Simulation summary

crystal; symmetry; system; method; remark; result
free-standing (111) slab of monoclinic (P21/c) HfO2 with 10 cation layers; -; bare; one-shot HSE06 on r2SCAN+rVV10 orbitals and geometries; "not checked against measurements; the k-mesh can miss a band edge"; electron affinity (from the bulk band edge, mean of both faces) 2.37 eV
CH3CH2OH adsorbed on the Ru(0001) surface; -; -; RPBE//rev-vdW-DF2; the same calculation in rev-vdW-DF2 missed its lab check; "adsorption energy (negative if bound) -0.03 eV; formation energy (against CH4(g), H2O(g) and H2(g)) 1.90 eV"
aqueous-phase HF attack that cleaves the In–O bond of the In-silicate model cluster In(OH)2(H2O)-OSi(OH)3; -; 3 further explicit waters, etchant at 1 mol/L, a path on which the metal first binds the new group; LC-ωPBE-D3(BJ)/SMD//B3LYP-D4; "this method missed its lab check; the change with temperature is unreliable; the metal has fewer neighbors than in many solids, so may react far more easily than its film; the metal may hold too few waters; ωB97M-V's barriers on metals are below measured ones; forms with a further bridge, which can be much lower, were left out"; log10 of the Eyring rate per bond in s⁻¹ (80 °C, 1 mol/L of etchant) 7.6
Co at the Σ11 (113)[1-10] symmetric tilt grain boundary in fcc Rh; -; most stable site, one solute atom per 0.84 nm²; r²SCAN; -; "shortest Co-Rh distance from the solute 2.48 Å; Bader charge of the Co solute 0.49 e; Hirshfeld magnetic moment of the Co solute 2.14 μB; Voronoi volume of the Co solute 13.7 Å³"
a-SiO2 with an OH site density of 4.1 sites/nm²; -; "reaction [C6H4N3]* + Ru(tmm)(CO)3 → [C6H4N3]Ru(tmm)(CO)2* + CO (Ru(tmm)(CO)3 = tricarbonyl(trimethylenemethane)ruthenium) at a full inhibitor layer of benzotriazole (bound by benzotriazole + OH* → C6H4N3* + H2O; 2.1 per nm²), less one molecule per cell,, 1.45 nm² cell, gas at 10 Pa"; transition-state theory on HSE06-D3(BJ)//r2SCAN+rVV10; "not checked against measurements; a lower path may exist; an unconfirmed saddle; one patch of a glass that a learned potential made; the reference layer relaxed to a lower form; the slab has a lower form; with estimated vibrations"; "log10 of the net rate per site in s⁻¹, ignoring competing reactions (150 °C) -18.1; log10 of the net rate per site in s⁻¹, ignoring competing reactions (250 °C) -14.8; log10 of the net rate per site in s⁻¹, ignoring competing reactions (350 °C) -12.5"
O vacancy near the amorphous HfO2/amorphous InGaZnO4 interface; -; 2.0 Å into the amorphous InGaZnO4 from interface 2, at a site bonded to 2 Ga + 1 In + 1 Zn; HSE06; "one site in one model; one charge is only metastable; the glass itself may hold the carrier; a nearby site is lower; a lower state of another sort isn't counted; not converged with the cell's size; a lower structure may be missing; this method missed its lab check; includes rebonding"; mass-weighted displacement ΔQ between the charge states (+2/0) 22.4 amu^½ Å
gaseous RuI2(CO)4; -; name: tetracarbonyldiiodoruthenium; ωB97X-D3(BJ); -; "Ru-I distance (center to ligand) 2.685 Å; shortest Ru-C distance (center to ligand) 1.922 Å; longest Ru-C distance (center to ligand) 1.970 Å; smallest C-Ru-C angle 94 degrees; largest C-Ru-C angle 167 degrees; smallest C-Ru-I angle 85 degrees"
bare C54-TiSi2(001) versus methylated amorphous SiO2 (a model of SiOCH), with 2.8 Si-CH3 and 1.4 OH per nm²; -; "initial uptake of tricarbonyl(trimethylenemethane)ruthenium after the inhibitor bis(dimethylamino)dimethylsilane (100 Pa; a full layer wherever it stays), precursor at 10 Pa"; transition-state theory on r2SCAN+rVV10 (no better than guessing on published processes); "this method missed its lab check on sticking probabilities; first steps on ideal surfaces, not a film's selectivity; one patch of a glass that a learned potential made; the slab has a lower form; the slab may have a lower form; this approach missed its lab check on selectivity; uptake on SiOCH may be too high; uptake on TiSi2(001) may be too high"; "log10 of the uptake rate on TiSi2(001) over that on SiOCH (250 °C) 18.5; log10 of the uptake rate on TiSi2(001) over that on SiOCH (350 °C) 16.2"
gas-phase reaction Si(iBu)4 → Si(iBu)3 + iBu; -; -; a collision-limit estimate on PBE0-D3(BJ); not checked against measurements; "log10 of an upper bound on the high-pressure rate constant in s⁻¹ (200 °C) -16.4; log10 of an upper bound on the high-pressure rate constant in s⁻¹ (300 °C) -9.7; log10 of an upper bound on the high-pressure rate constant in s⁻¹ (400 °C) -5.0"
TiCp(NH)Cl2 adsorbed on N/Ti-terminated TiN(100); -; -; rev-vdW-DF2; some starts fell apart, so it may be short-lived; Ti-N bond length within the adsorbate 1.79 Å
α-AlF3(01-12) with one added AlF3 unit; -; ligand transfer F* + Sn(acac)2 → acac* + SnF(acac), which hands acac to the added Al atom (originally bonded to 5 F), 1.92 nm² cell; HSE06-D3(BJ)//r2SCAN+rVV10; "not checked against measurements; the product has a lower form"; "reaction energy (from the separated reactants to the separated products) -0.46 eV; desorption energy of the gaseous product 1.60 eV"
Al0.75Sc0.25N (wurtzite), Y content 2.08% of cation sites; -; stress-free, one quasi-random Al35Sc12YN48 cell, lowest unconstrained path found for polarization reversal in 48 formula units; r2SCAN+rVV10; not checked against measurements; switching barrier 73.8 meV per formula unit
GaMe3 adsorbed on Si(100)-(2×1), with one H on each dimer atom; -; coverage 0.85 per nm², reacted: split into GaC2H6 (on Si) and CH3 (on Si), 1 Ga-C bond opened; ωB97M-V//r2SCAN+rVV10; "not checked against measurements; other products may be lower"; reactive adsorption energy from the gas (negative if exothermic) -0.71 eV
wurtzite GaN; P63mc; vacancy of Ga next to a vacancy of N, net spin 0 μB at charge 0 and 1 μB at charge -1; HISS; "a lower electronic state was found; such values missed their lab check"; "vertical emission energy if radiative (electron capture at charge 0) 0.66 eV; vertical photoionization energy (hole release from charge 0) 3.40 eV"
iridium (Ir); -; ruthenium–vacancy pair moving on the iridium sublattice, path: the lowest for long-range travel; r²SCAN; -; migration barrier 2.71 eV
Co-doped Ta(110) with 0.25 ML Co substituted in the surface layer; -; -; r2SCAN+rVV10; "the slab's magnetism may be an artefact; the added element's arrangement is assumed"; work function 4.55 eV
gaseous CClBr; -; name: bromochloromethylene; ωB97M-V//ωB97X-D3(BJ); -; "C 2p share of the extra electron's orbital in the relaxed anion 75 %; Cl 3p share of the extra electron's orbital in the relaxed anion 11 %; Br 4p share of the extra electron's orbital in the relaxed anion 10 %; root-mean-square radius of the extra electron's orbital in the relaxed anion 1.6 Å"
Al(CH3)2Cl(ads) → Al(CH3)2(ads) + Cl(ads) on the Ni(111) surface; -; -; optB88-vdW//rev-vdW-DF2; "the same calculation in rev-vdW-DF2 missed its lab check; the path may not begin at the reactant's pose; it probably has a faster way to split"; energy of the transition state relative to the gas-phase reactant -1.47 eV
defect complex of an oxygen vacancy and an added chlorine atom near the a-SiO2/a-InGaZnO4 heterointerface; -; 1.6 Å into the amorphous SiO2 from interface 1; HISS; "one site in one model; includes a wider rearrangement of the stack; not checked against measurements"; "passivation reaction energy (negative if exothermic) exchanging atoms with Cl2 molecules (Fermi level at mid-gap of amorphous InGaZnO4) -1.00 eV; passivation reaction energy (negative if exothermic) from HCl, releasing 1/2 H2 (Fermi level at mid-gap of amorphous InGaZnO4) 0.02 eV"
clean amorphous InGaZnO4; -; "B atom (in a molecule with no bond to the surface; bonded to 4 H and B; one of 2 alike) of intact adsorbed B2H6, coverage 0.86 per nm²"; r2SCAN ΔSCF on r2SCAN+rVV10 geometries; "its lab check passed, but had no case like this; one small patch, and a learned potential made the glass; at best metastable, as a reacted form is lower"; core-level B 1s binding energy (from the vacuum level of the adsorbate-free surface, calibrated to one measured line) 196.41 eV
P42/nmc ZrO2 containing 4.69% uncompensated V_O per O site; -; stress-free, Zr32O61 cell; LDA; the same calculation in r2SCAN+rVV10 missed its lab check; "mean static permittivity (at fixed strain) 40.7; lowest principal static permittivity (at fixed strain) 20.9; middle principal static permittivity (at fixed strain) 49.8; highest principal static permittivity (at fixed strain) 51.5"
amorphous multicomponent oxide with In, Ga and Zn cations in a mole ratio of 3:1:2; -; "Zn atom (neighbours O at 1.87, 1.92, 2.02 and 2.05 Å; nearest metal In at 2.92 Å), defect-free, quenched sample 6"; r²SCAN; "not checked against measurements; a learned potential made the glass"; initial-state Zn 1s binding-energy shift (relative to its element's mean in the defect-free film) 0.35 eV
reaction 3 Rh(acac)(CO)2(g) + 8 SiH3Cl(g) → Rh3Si4(s) + 3 CH3CCH(g) + 4 SiCl2(g) + 3 CH2CO(g) + 6 CO(g) + 21/2 H2(g) + 3 H2O(g); -; acac: acetylacetonate; rev-vdW-DF2; this method missed its lab check, putting depositions too far uphill; "electronic reaction energy 13.01 eV; reaction free energy with each gas at 1 bar (200 °C) -0.64 eV; reaction free energy with each gas at 1 bar (300 °C) -3.21 eV; reaction free energy with each gas at 1 bar (400 °C) -5.77 eV"
reconstruction of the F-bearing fluorinated (10-10) face of hexagonal wurtzite ZnO, after HF adsorption (6.0 molecules nm⁻²); -; removal of one surface atom as H2O(g), 1.34 nm² cell; r2SCAN+rVV10; "not checked against measurements; a rebuilt layer, which a real surface needn't reach; an upper bound"; removal energy (at the easiest site found, with any ligands taken from the surface) 2.34 eV